lithium oxide (Li$_{2}$O) (space group Fm-3m, #225)
functional: r2SCAN+D3(BJ)
remark: doubtful
lowest optical-branch frequency at the BZ center (negative for an imaginary mode): 489.7 cm-1

Pb$_{2}$SnTiO$_{6}$ (space group P4/mmm, #123)
functional: PBEsol
lowest optical-branch frequency at the BZ center (negative for an imaginary mode): -169.0 cm-1

silicon (Si), two-dimensional crystal
functional: PBE+D3(BJ)
lowest optical-branch frequency at the BZ center (negative for an imaginary mode): -141.9 cm-1

Rb4HgP2 (space group R-3m)
functional: PBEsol
lowest optical-branch frequency at the BZ center (negative for an imaginary mode): 39.34 cm-1

NiCuSn (space group P3m1)
functional: SevenNet-0 (machine-learned potential)
lowest optical-branch frequency at the BZ center (negative for an imaginary mode): 81.88 cm-1

anti-Ruddlesden-Popper Ca$_{4}$Sb$_{2}$O, in the unit cell of Ca$_{4}$Bi$_{2}$O
functional: PET-OMAD-S (machine-learned potential)
lowest optical-branch frequency at the BZ center (negative for an imaginary mode): 25.09 cm-1

Mg3Al2N4 (space group C2/c), -2.25% biaxial strain in the (010) plane
functional: PBEsol
lowest optical-branch frequency at the BZ center (negative for an imaginary mode): 156.3 cm-1
⟨ε$_{∞}$⟩: 4.907
polarization-averaged long-wavelength refractive index: 2.215

zirconia (ZrO$_{2}$) (space group P4$_{2}$/nmc, #137), +3% [001] uniaxial strain, lateral dimensions fixed
functional: PET-OMat-S (machine-learned potential)
lowest optical-branch frequency at the BZ center (negative for an imaginary mode): 77.36 cm-1